compound, symmetry, functional, E_f [eV atom⁻¹]
Ta2AlC MAX phase, P63/mmc, r²SCAN, -0.59